Computed values

| compound | space group | method | remark | cell volume per atom [Å³/atom] |
|---|---|---|---|---|
| TiNbCo5Ni | Pmm2 | r2SCAN | doubtful | 12 |